First-principles data

| Formula | Space group | Case | Method | Remark | Result |
|---|---|---|---|---|---|
| anatase TiO₂ | - | Fe incorporated on the Ti sublattice, total spin moment of 5 μB in the -1 charge state and 4 μB in the -2 charge state | HISS + one-dimensional multiphonon theory with HSE06 coupling | such values missed their lab check badly, and real capture can be far faster | direct multiphonon capture cross-section at 300 K (electron capture at charge -1) 8.5e-15 cm² |
| cubic Y₂O₃ | Ia-3 | Si incorporated on the Y sublattice, Y site type: 6 × O at mean 2.28 Å, spin polarization 1 μB at q = +2 and 0 μB at q = +1 | r2SCAN + one-dimensional multiphonon theory with HSE06 coupling | the host also self-traps holes; from an extrapolated curve; such values missed their lab check badly, and real capture can be far faster | direct multiphonon capture cross-section at 300 K (hole capture at charge +1) 2.8e-22 cm² |
| wurtzite ZnO | P63mc | Cu on Zn's site next to a vacancy of Zn, net spin 2 μB at charge -1 and 1 μB at charge -2, in a metastable form at charge -1 | HSE06 + one-dimensional multiphonon theory | the carrier changes its orbital on the way; from an extrapolated curve; such values missed their lab check badly, and real capture can be far faster | direct multiphonon capture cross-section at 300 K (hole capture at charge -2) 1.3e-14 cm²; direct multiphonon capture cross-section at 150 K (hole capture at charge -2) 1.2e-14 cm²; direct multiphonon capture cross-section at 450 K (hole capture at charge -2) 1.7e-14 cm²; direct multiphonon capture coefficient at 300 K (hole capture at charge -2) 1.2e-07 cm³/s; activation energy of the capture cross-section near 300 K (hole capture at charge -2) 0.01 eV |
| hexagonal La₂O₃ | P-3m1 | vanadium incorporated on the La sublattice, total spin moment of 1 μB in the +3 charge state and 0 μB in the +2 charge state | DD-r2SCAN + one-dimensional multiphonon theory with HSE06 coupling | the host also self-traps holes; such values missed their lab check badly, and real capture can be far faster | direct multiphonon capture cross-section at 300 K (hole capture at charge +2) 2.4e-18 cm² |
| zircon-type HfSiO₄ | - | Mn incorporated on the Hf sublattice, total spin moment of 4 μB in the -1 charge state and 5 μB in the -2 charge state | r2SCAN + one-dimensional multiphonon theory with HSE06 coupling | other routes probably dominate; depends on where the coupling is taken; such values missed their lab check badly, and real capture can be far faster | direct multiphonon capture cross-section at 300 K (hole capture at charge -2) 2.3e-21 cm² |
| ordered Hf₀.₅Zr₀.₅O₂ | Pc | Sc incorporated on the Hf sublattice, total spin moment of 2 μB in the +1 charge state and 1 μB in the 0 charge state | HSE06 + one-dimensional multiphonon theory | the same atoms are lower as another defect; the host also self-traps holes; from an extrapolated curve; such values missed their lab check badly, and real capture can be far faster | direct multiphonon capture cross-section at 300 K (hole capture at charge 0) 1.6e-15 cm²; direct multiphonon capture cross-section at 150 K (hole capture at charge 0) 1e-15 cm²; direct multiphonon capture cross-section at 450 K (hole capture at charge 0) 2.2e-15 cm²; direct multiphonon capture coefficient at 300 K (hole capture at charge 0) 1.2e-08 cm³/s; activation energy of the capture cross-section near 300 K (hole capture at charge 0) 0.02 eV |
| InGaZnO4 | P2/m | Sn on Ga's site next to a vacancy of In, with its cations ordered, on the In site with 6 O neighbours at a mean 2.19 Å, net spin 2 μB at charge 0 and 1 μB at charge -1 | r2SCAN + one-dimensional multiphonon theory with HSE06 coupling | one charge is never the lowest (negative U); the same atoms are lower as another defect; from an extrapolated curve; near or past the s-wave limit, so it only shows fast capture; such values missed their lab check badly, and real capture can be far faster | direct multiphonon capture cross-section at 300 K (hole capture at charge -1) 2.4e-14 cm² |
| monoclinic ZrO₂ | - | Zr self-interstitial, M_tot = 0 μ_B at q = 0, M_tot = 1 μ_B at q = -1, metastable state at q = 0 | HSE06 + one-dimensional multiphonon theory | the carrier changes its orbital on the way; one vibration describes it poorly; from an extrapolated curve; such values missed their lab check badly, and real capture can be far faster | direct multiphonon capture cross-section at 300 K (electron capture at charge 0) 4.9e-16 cm²; direct multiphonon capture cross-section at 150 K (electron capture at charge 0) 2.7e-17 cm²; direct multiphonon capture cross-section at 450 K (electron capture at charge 0) 1.3e-15 cm²; direct multiphonon capture coefficient at 300 K (electron capture at charge 0) 3.3e-09 cm³/s; activation energy of the capture cross-section near 300 K (electron capture at charge 0) 0.08 eV |
| rutile SnO₂ | - | Ti incorporated on the Sn sublattice, total spin moment of 1 μB in the +1 charge state and 0 μB in the 0 charge state | HISS + one-dimensional multiphonon theory with HSE06 coupling | other routes probably dominate; such values missed their lab check badly, and real capture can be far faster | direct multiphonon capture cross-section at 300 K (electron capture at charge +1) 2.5e-24 cm² |
| wurtzite GaN | P6₃mc | N self-interstitial complexed with Ge incorporated on the Ga sublattice, total spin moment of 1 μB in the +1 charge state and 0 μB in the 0 charge state | r2SCAN + one-dimensional multiphonon theory with HSE06 coupling | the carrier changes its orbital on the way; from an extrapolated curve; such values missed their lab check badly, and real capture can be far faster | direct multiphonon capture cross-section at 300 K (hole capture at charge 0) 1.8e-16 cm² |
| bixbyite In2O3 | Ia-3 | N on O's site next to interstitial H, net spin 1 μB at charge +1 and 0 μB at charge 0, in a metastable form at charge 0 | HSE06 + one-dimensional multiphonon theory | one charge is never the lowest (negative U); the host also self-traps holes; such values missed their lab check badly, and real capture can be far faster | direct multiphonon capture cross-section at 300 K (hole capture at charge 0) 4.6e-17 cm²; direct multiphonon capture cross-section at 150 K (hole capture at charge 0) 3.5e-17 cm²; direct multiphonon capture cross-section at 450 K (hole capture at charge 0) 6.8e-17 cm²; direct multiphonon capture coefficient at 300 K (hole capture at charge 0) 2.4e-10 cm³/s; activation energy of the capture cross-section near 300 K (hole capture at charge 0) 0.02 eV |
| beta-Si₃N₄ | - | O interstitial defect complexed with Hf incorporated on the Si sublattice, M_tot = 1 μ_B at q = -1, M_tot = 0 μ_B at q = -2, metastable state at q = -1 | HISS + one-dimensional multiphonon theory with HSE06 coupling | one charge is never the lowest (negative U); from an extrapolated curve; other routes probably dominate; such values missed their lab check badly, and real capture can be far faster | direct multiphonon capture cross-section at 300 K (hole capture at charge -2) 6.1e-17 cm² |